{"formula": "monoclinic strontium tin silicide (Sr4Sn5Si2)", "sg": "P2/m", "xc": "r2SCAN meta-GGA", "imaginary part of the dielectric constant due to interband transitions at 0.5 eV": 43, "imaginary part of the dielectric constant due to interband transitions at 0.75 eV": 38, "imaginary part of the dielectric constant due to interband transitions at 1 eV": 28, "imaginary part of the dielectric constant due to interband transitions at 1.25 eV": 25, "imaginary part of the dielectric constant due to interband transitions at 1.5 eV": 21, "imaginary part of the dielectric constant due to interband transitions at 2 eV": 16}
{"formula": "orthorhombic Li-Sr-Pb-Sn compound Li4Sr2PbSn", "sg": "Pmm2", "xc": "r2SCAN meta-GGA", "wavelength of the reflectance dip [nm]": 410, "reflectivity at the dip [%]": 46}
{"formula": "tetragonal strontium gallium aluminum telluride (SrGaAlTe4)", "sg": "P4/nbm", "xc": "HSE06 hybrid DFT", "calculated band gap [eV]": 1.56}
{"formula": "monoclinic Li4Co3Sn3Sb2O16", "sg": "Cm", "case": "119Sn Mössbauer parameters", "xc": "r2SCAN meta-GGA", "mean isomer shift δ with respect to CaSnO3 or SnO2 [mm/s]": 0.29}
{"formula": "rhombohedral cesium plutonium telluride (CsPuTe2)", "sg": "R-3m", "xc": "r2SCAN+rVV10", "on-site magnetic moment m_Pu [μB]": 4.97, "on-site magnetic moment m_Te [μB]": -0.08}
{"formula": "rhombohedral LaHBrCl", "sg": "R3m", "xc": "r2SCAN+rVV10", "centre of gravity of the occupied Br 4p states with respect to the top of the valence band [eV]": -1.23, "chlorine 3p occupation number per atom": 5.4, "centre of gravity of the occupied Cl 3p states with respect to the top of the valence band [eV]": -1.99}
{"formula": "RbLiTiSe3", "sg": "C2/c", "xc": "r2SCAN+rVV10", "me* [m_0]": 1.20}
{"formula": "trigonal strontium calcium copper arsenide (SrCaCu2As2)", "sg": "P-3m1", "xc": "r2SCAN shifted to the HSE06 gap", "ordinary index no at 589 nm (E ⊥ c)": 4.79, "refractive index nc at 589 nm": 4.58}
{"formula": "cubic europium palladium sulfide (EuPd3S4)", "sg": "Pm-3n", "xc": "r2SCAN meta-GGA", "Bader partial charge averaged over Eu sites [e]": 1.67, "Bader partial charge averaged over Pd sites [e]": 0.34, "Bader partial charge averaged over S sites [e]": -0.67}
{"formula": "monoclinic Mg-Au compound Mg2Au5", "sg": "C2/c", "xc": "r2SCAN meta-GGA", "bare Drude plasma energy [eV]": 6.32, "unscreened plasma energy (minimum over polarisation directions) [eV]": 5.77, "−ε1/ε2 at 633 nm": 1.9, "solar absorptance at zero transmittance [%]": 20, "visible light transmittance of a 10 nm film [%]": 34, "width of the photon-energy range with hyperbolic dispersion [eV]": 0.00}
{"formula": "tetragonal copper nickel indium sulfide (Cu2NiInS4)", "sg": "I-42m", "xc": "r2SCAN meta-GGA", "Drude plasma frequency [eV]": 1.14, "√⟨v_F²⟩ [×10⁵ m/s]": 2.05, "ρλ [×10⁻¹⁶ Ω m²]": 85.0, "smallest principal plasma frequency [eV]": 1.05, "maximum plasma frequency [eV]": 1.18, "figure of merit ρλ along the optimal transport axis [×10⁻¹⁶ Ω m²]": 79.2}
{"formula": "rhombohedral potassium yttrium neptunium sulfide (K4Y3NpS8)", "sg": "R-3m", "xc": "r2SCAN+rVV10", "me* (DOS) [m_0]": 0.65, "effective density of states for electrons at T = 300 K [per cm³]": 1.3e+19, "CB1–CB2 separation within the CBM spin channel [eV]": 0.01, "separation between Ec↑ and Ec↓ [eV]": 0.13, "hole effective mass mh* [m_0]": 2.1, "hole DOS mass mdh [m_0]": 2.7}
{"formula": "triclinic C10H6CuN6O8", "sg": "P-1", "xc": "r2SCAN+rVV10", "Cu–O nearest-neighbor distance [Å]": 1.95}
{"formula": "monoclinic CsK2IBr4", "sg": "C2/c", "xc": "r2SCAN+rVV10", "I–Br nearest-neighbor distance [Å]": 2.74, "K–Br nearest-neighbor distance [Å]": 3.10, "Cs–Br nearest-neighbor distance [Å]": 3.44}
{"formula": "C8H14ClN3O4S", "sg": "P21", "xc": "r2SCAN+rVV10 shifted to the HSE06 gap", "direct absorption onset at α = 1 μm⁻¹ [eV]": 4.17, "calculated onset–gap separation (E_onset − E_gap) [eV]": 0.00, "direct absorption onset at α = 10 μm⁻¹ [eV]": 4.76, "direct optical absorption coefficient α at λ = 589 nm [per μm]": 0.00, "η_max of an ideal 0.5 μm thick solar cell (direct transitions only) [%]": 0.0}
{"formula": "trigonal Ti-Ta-Sn compound Ti3TaSn2", "sg": "P-3m1", "xc": "r2SCAN meta-GGA", "calculated band gap [eV]": 0.00}
{"formula": "trigonal Rb3Eu(PO4)2", "sg": "P-3m1", "xc": "HSE06 hybrid DFT", "calculated band gap [eV]": 2.89}
{"formula": "orthorhombic Ni8Si2P", "sg": "Immm", "xc": "r2SCAN meta-GGA", "DOS at EF [per eV per atom]": 0.47}
{"formula": "monoclinic bismuth copper selenide (BiCu2Se3)", "sg": "C2/m", "xc": "r2SCAN+rVV10", "real part ε1 of the complex permittivity for 633 nm light": 14, "imaginary part of the relative permittivity at 633 nm": 7.6}
{"formula": "Ir7Pt", "sg": "Fm-3m", "xc": "r2SCAN meta-GGA", "formation energy from the elements [eV per atom]": 0.05}
{"formula": "Ca2YIn3", "sg": "P4/mmm", "xc": "r2SCAN meta-GGA", "DOS at EF [per eV per atom]": 0.39}
{"formula": "Rb4PbGe3Br12", "sg": "Im-3m", "xc": "r2SCAN+rVV10", "cell volume per atom [Å³ per atom]": 34.4}
{"formula": "monoclinic niobium sulfide (NbS3)", "sg": "P2_1/m", "xc": "r2SCAN+rVV10", "niobium electric field gradient (Vzz) [×10²¹ V/m²]": 4.53, "EFG asymmetry parameter η at the Nb site": 0.15, "size of the Nb NMR quadrupolar coupling CQ [MHz]": 35.1, "highest Nb NQR frequency [MHz]": 5.84}
{"formula": "Cs2NaTlAs2", "sg": "Ibam", "xc": "r2SCAN+rVV10", "a-axis hole mass mh,a [m_0]": 0.39, "c-axis hole effective mass [m_0]": 1.0, "m*h,b [m_0]": 2.7}
{"formula": "hexagonal Y-Mg-Pt-Au compound Y3Mg3PtAu2", "sg": "P-62m", "xc": "r2SCAN meta-GGA", "imaginary part of the dielectric constant due to interband transitions at 0.5 eV": 77, "imaginary part of the dielectric constant due to interband transitions at 0.75 eV": 53, "imaginary part of the dielectric constant due to interband transitions at 1 eV": 32, "imaginary part of the dielectric constant due to interband transitions at 1.25 eV": 23, "imaginary part of the dielectric constant due to interband transitions at 1.5 eV": 15, "imaginary part of the dielectric constant due to interband transitions at 2 eV": 17}
{"formula": "tetragonal La-Rh-Pt-Al compound La2RhPt3Al4", "sg": "P-4m2", "xc": "r2SCAN meta-GGA", "platinum 5d occupation number per atom": 9.0, "occupied Pt 5d band center relative to the Fermi level [eV]": -3.92, "aluminum 3p occupation number per atom": 2.1, "occupied Al 3p band center relative to the Fermi level [eV]": -3.22}
{"formula": "rhombohedral Li4Y3AsS8", "sg": "R-3m", "xc": "r2SCAN meta-GGA", "E(VB) − E(VB−1) [eV]": 0.63}
{"formula": "orthorhombic mercury beryllium sulfide (HgBeS2)", "sg": "Pmn2_1", "xc": "r2SCAN meta-GGA", "E(VB) − E(VB−1) [eV]": 0.44}
{"formula": "ZrNi2Al3", "sg": "P6/mmm", "xc": "r2SCAN meta-GGA", "B0 [GPa]": 148}
{"formula": "orthorhombic La-Rh-Ag-Zn compound La2RhAgZn4", "sg": "Amm2", "xc": "r2SCAN meta-GGA", "cell volume per atom [Å³ per atom]": 20.1}
{"formula": "orthorhombic platinum indium telluride (PtInTe)", "sg": "Pca2_1", "xc": "r2SCAN meta-GGA", "platinum 5d occupation number per atom": 9.0, "occupied Pt 5d band center relative to the Fermi level [eV]": -3.21, "indium 5s occupation number per atom": 1.3, "occupied In 5s band center relative to the Fermi level [eV]": -4.95, "indium 5p occupation number per atom": 1.8, "tellurium 5s occupation number per atom": 1.8}
{"formula": "Li2CeN2", "sg": "P-3m1", "xc": "r2SCAN shifted to the HSE06 gap", "direct absorption onset at α = 1 μm⁻¹ [eV]": 2.83, "calculated onset–gap separation (E_onset − E_gap) [eV]": 0.12, "direct absorption onset at α = 10 μm⁻¹ [eV]": 3.07, "direct optical absorption coefficient α at λ = 589 nm [per μm]": 0.00, "η_max of an ideal 0.5 μm thick solar cell (direct transitions only) [%]": 6.3}